Simulation summary

A Fe interstitial in zinc monoxide (charge state +3, 5 unpaired electrons, free-carrier scattering neglected, defect concentration 1 × 10²⁰ cm⁻³, directionally averaged) was studied in r2SCAN + T-matrix and Boltzmann transport (remark: this method missed its lab check on dopants that give free carriers; the defect's scattering is probably a little low; leaves out scattering by the defect's spin or reorientation), where its kL (T = 200 K) equals 26.6 W/(m·K), its kL (T = 400 K) equals 16.3 W/(m·K) and its kL (T = 600 K) equals 11.7 W/(m·K).